Calculated properties

At the r2SCAN+U level, CaCoCmO₄ (space group I4mm) shows a computed band gap of 1.47 eV.
According to r²SCAN, Zr2Ni3Al5 (space group Cmc21) has a colour CIELAB (L*) of 77, a colour CIELAB (a*) of 1, a colour CIELAB (b*) of 5 and a colour CIELAB (C*) of 5.
According to r²SCAN, HfNiGe (space group Pnma) has an interband ε2 (0.5 eV) of 22, an interband ε2 (0.75 eV) of 36, an interband ε2 (1 eV) of 38, an interband ε2 (1.25 eV) of 34, an interband ε2 (1.5 eV) of 26 and an interband ε2 (2 eV) of 21.
At the r²SCAN level, SrYPt₂As₂ (space group P6₃/mmc) shows a permittivity at 633 nm (ε1) of -1.3 and a permittivity at 633 nm (ε2) of 10.
At the r2SCAN+U shifted to the HSE06 gap level, Co3O2(BO3) (space group Pbam) shows a refractive index at long wavelengths of 2.17, an electronic permittivity of 4.69, a refractive index at 589 nm of 2.27, a birefringence at long wavelengths of 0.104, a birefringence at 589 nm of 0.153 and a Abbe number of 13.
At the r²SCAN level, NaFeAlH₆ (space group P312) shows a gap slope with pressure of -5.0 meV/GPa, a computed gap slope with log volume of 0.22 eV, a computed least direct gap slope with log volume of 0.18 eV and a hydrostatic bulk modulus of 44.4 GPa.
According to r2SCAN+rVV10, BaZn₂Bi₂ (space group Pnma) has a volume of 29.1 Å³ per atom.
According to r2SCAN shifted to the HSE06 gap, CuVS₂ (space group R3m) has a refractive index at 589 nm (across c) of 3.51 and a refractive index at 589 nm (along c) of 3.95.
At the r²SCAN level, La₅Cu (space group P4/mmm) shows an interband ε2 (0.5 eV) of 74, an interband ε2 (0.75 eV) of 53, an interband ε2 (1 eV) of 49, an interband ε2 (1.25 eV) of 39, an interband ε2 (1.5 eV) of 31 and an interband ε2 (2 eV) of 21.
According to r²SCAN, BaY₂Rh₉ (space group R3̄m) has an interband ε2 (0.5 eV) of 96, an interband ε2 (0.75 eV) of 73, an interband ε2 (1 eV) of 55, an interband ε2 (1.25 eV) of 48, an interband ε2 (1.5 eV) of 40 and an interband ε2 (2 eV) of 28.
According to r2SCAN+rVV10, the 155Gd nuclear gamma resonance (NGR) spectrum of TlGdSe₂ (space group R3̄m) has an isomer shift against a source in SmPd3 (Gd) of 0.52 mm/s, a quadrupole coupling (Gd) of 0.98 mm/s, a field gradient Vzz (Gd) of 2.22 ×10²¹ V/m² and a field gradient's asymmetry (Gd) of 0.06.
At the r²SCAN level, Sr₄Ce₃NpN₈ (space group R3̄m) shows an other spins edge below the valence band top of 0.97 eV and an other spins edge above the conduction band bottom of 0.06 eV.